r2SCAN meta-GGA gives TmZn12 [#139] a single-crystal elastic constant C11 of 202 GPa, a single-crystal elastic constant C12 of 38.3 GPa, a single-crystal elastic constant C13 of 60.2 GPa, a single-crystal elastic constant C33 of 153 GPa, a single-crystal elastic constant C44 of 65.4 GPa and a single-crystal elastic constant C66 of 51.7 GPa.

r2SCAN meta-GGA predicts that Mn5Co24 [I-43m] has a single-crystal elastic constant C11 of 306 GPa, a single-crystal elastic constant C12 of 135 GPa and a single-crystal elastic constant C44 of 60.0 GPa.

r²SCAN+rVV10 predicts that (N2H6)(BF4)2 [#2] has a single-crystal elastic constant C44 of 13.1 GPa, a single-crystal elastic constant C55 of 17.6 GPa, a single-crystal elastic constant C66 of 17.7 GPa, a single-crystal elastic constant C14 of 7.5 GPa, a single-crystal elastic constant C15 of 3.2 GPa and a single-crystal elastic constant C16 of 4.9 GPa.

r2SCAN meta-GGA predicts that Ca2CuIrO6 [#14] (remark: elastically unstable) has a single-crystal elastic constant C46 of -6.8 GPa.

r2SCAN meta-GGA predicts that Ni5Sn [#12] has a single-crystal elastic constant C46 of -5.4 GPa.

r2SCAN meta-GGA predicts that Y4N2Se2S [C2/m] has a single-crystal elastic constant C46 of -7.6 GPa.

r2SCAN meta-GGA predicts that Au3InAl [#11] has a single-crystal elastic constant C11 of 153 GPa, a single-crystal elastic constant C12 of 84.0 GPa, a single-crystal elastic constant C13 of 78.4 GPa, a single-crystal elastic constant C22 of 110 GPa, a single-crystal elastic constant C23 of 62.6 GPa and a single-crystal elastic constant C33 of 130 GPa.

r²SCAN+U gives FeRhTeO6 [#102] a single-crystal elastic constant C11 of 262 GPa, a single-crystal elastic constant C12 of 199 GPa, a single-crystal elastic constant C13 of 155 GPa, a single-crystal elastic constant C33 of 449 GPa, a single-crystal elastic constant C44 of 99.7 GPa and a single-crystal elastic constant C66 of 202 GPa.